Computed values

1. YMnRuC2 [I-4m2], Mo incorporated on the Ru sublattice (Mo_Ru), 1 of 5 replaced: DFT-PBEsol lattice parameter along the a axis 3.617 angstrom, c 9.603 angstrom, average distance from the impurity site to the 4 nearest atoms 2.028 angstrom, atomic volume change ΔΩ/Ω0 1.030 %
2. CuInTeS [P1]: DFT-HSE06 CBM effective mass 0.10 mₑ
3. Ag2ZnSnSTe3 [Cm], As substituting for Te (site 2 of 2), 1 in 12: DFT-HSE06 calculated HOMO-LUMO gap 0.000 eV
4. MoCrPt14 [P4/mmm]: optB86b-vdW DOS within ~0.4 eV of EF 1.238 states/eV per atom, largest single-site spin moment (m_max) 0.000 μ_B
5. YCuIn [P-62m]: SG4 (remark: doubtful: it includes the strain energy of another functional's geometry) ΔHf -0.46 eV per atom
6. Ir2Rh, (001) film, about 11 Å thick: DFT-HSE06 electron work function 5.46 eV
7. Hf2ZrN2 [R3m], (11-20) surface, 11.2 Å film: PET-OMat-S (machine-learned potential) surface energy 1.92 J/m²
8. Nb8Fe(010) surface [Fmmm], thickness t = 9.7 Å: HSEsol calculated band gap Eg 0.00 eV
9. Ga7Te10 [R32], Au incorporated on the Ga sublattice (Au_Ga) (site 1 of 3), 1 of 14 replaced: DFT-r2SCAN (remark: doubtful) M_tot per cell 0.254 μ_B, largest single-site spin moment (m_max) 0.026 μ_B
10. PbO2 (plumbic oxide) [Pnma], Br incorporated on the O sublattice (Br_O) (4-fold site), 1 of 16 replaced: DFT-PBEsol substitutional energy 1.83 eV
11. LaRuSi2 [P21/m], Pd substituting for Ru, 1 in 8: DFT-HSE06 DOS within ~0.4 eV of EF 0.287 states/eV per atom
12. Y5BSe4 [I4/m], neutral vacant Y site (Vac_Y) (next to 2 B and 4 Se), 40-atom simulation cell, with respect to the elemental phases: PET-MAD-S 1.6 (machine-learned potential) E_form 2.82 eV
13. In3PSb2(11-20) surface [P-3m1], thickness t = 8.0 Å: DFT-r2SCAN DOS within ~0.2 eV of EF 0.485 states/eV per atom
14. MoPAs [Cmc21]: DFT-PBEsol volume per atom 15.5 Å3/atom
15. MnFe4Ni5 [P4/m]: PET-OMat-S (machine-learned potential) volume per atom 11.3 Å3/atom
16. BaMnP(100) surface [P4/nmm], thickness t = 3.8 Å: PBEsol+DMFT largest long-lived d-shell local moment in the paramagnetic state 2.734 μ_B, largest instantaneous d-electron local moment 3.063 μ_B
17. NaAlH4 [I41/a], neutral H vacancy, 60-atom cell: DD-RSH-CAM calculated HOMO-LUMO gap 3.309 eV, M_tot per cell 1 μ_B, largest single-site spin moment (m_max) 0.054 μ_B
18. B2 ruthenium monosilicide, Li incorporated on the Ru sublattice (Li_Ru), 1 of 16 replaced: DFT-r2SCAN DOS within ~0.4 eV of EF 0.184 states/eV per atom
19. Cu8In(100) surface [I4/mmm], thickness t = 7.8 Å: PET-OMat-S (machine-learned potential) surface energy 1.50 J/m²
20. CrIr7 [Fm-3m], Pd incorporated on the Ir sublattice (Pd_Ir) (next to 12 Ir), 1 of 28 replaced: DFT-r2SCAN DOS within ~0.4 eV of EF 0.778 states/eV per atom, spin polarisation near the Fermi level 16.30 %, largest single-site spin moment (m_max) 2.738 μ_B
21. InAl2N2P [Cm], O substituting for N (site 3 of 4), 1 in 12: r²SCAN+D3(BJ) substitutional energy -1.21 eV
22. MgCd2Hg4Te7 [Cm], Sb substituting for Te (next to 3 Cd and 1 Hg), 1 in 21: DFT-r2SCAN (remark: doubtful) substitutional energy 1.46 eV
23. Ru4NiAl3Ge2 [C2/m]: PET-OMat-S (machine-learned potential) volume per atom 13.4 Å3/atom
24. WRu3Si2 [P4/mmm]: BLYP (remark: doubtful: it includes the strain energy of another functional's geometry) ΔHf -0.17 eV per atom